Calculated properties

Crystal, Space group, Method, Conduction-band effective mass [m₀]
MgZnO₂, #160, AM05, 0.24